DFT results

formula; case; theory; remark; result
amorphous 2:1:2 indium-gallium-zinc oxide; O atom (bonded to 1 In, 1 Ga and 1 Zn at 1.81 to 2.15 Å), pristine, quenched model 3; HSE06 on r²SCAN geometries; "such values missed their lab check; a learned potential made the glass"; ¹⁷O NMR quadrupolar coupling parameter C_Q 5.33 MHz
amorphous MoO3 with 4.1 OH per nm² (a model of molybdenum's native oxide); "reaction O-H* + Ru(tmm)(CO)3 → O-Ru(CO)3(tmm·H)* (Ru(tmm)(CO)3 = tricarbonyl(trimethylenemethane)ruthenium) at a full inhibitor layer of (dimethylamino)trimethylsilane (bound by SiMe3(NMe2) + H* → SiC3H9* + C2H7N; 2.7 per nm²), less one molecule per cell,, 1.46 nm² cell"; rev-vdW-DF2//r²SCAN+rVV10; "not checked against measurements; one patch of a glass that a learned potential made"; adsorbed-product state energy with respect to the isolated reactants -0.78 eV
Hf–O bond cleavage in Hf(OH)3-OHf(OH)3 (a cluster model of HfO2) by HF2⁻ in aqueous solution; 1 M etchant, 2 more waters treated explicitly, bond from the metal to the incoming group forms first; ωB97M-V/SMD//B3LYP-D4; "this method missed its lab check; the metal has fewer neighbors than in many solids, so may react far more easily than its film; the metal may hold too few waters; ωB97M-V's barriers on metals are below measured ones; forms with a further bridge, which can be much lower, were left out"; "Δ‡G at 25 °C (greatest increase from the reactants or any preceding local minimum) 63.2 kJ/mol; log₁₀(k_TST/s⁻¹) per bond (25 °C, [etchant] = 1 M) 1.7"
Si(111) surface with each topmost Si atom bonded to one H atom; etch step (*Si)SiI3 + HCl(g) → *SiH + SiI3Cl(g) (HCl breaking the last Si-Si back bond), A_cell = 1.15 nm²; r²SCAN+rVV10; its k-points omit Γ, so the gap may be too wide; "calculated thin-slab bandgap (before the etch step, surface states included) 1.43 eV; calculated band gap of the thin slab at the transition state, including surface states 1.13 eV; calculated electronic gap of the thin product slab (surface states included, no gas-phase products present) 1.43 eV"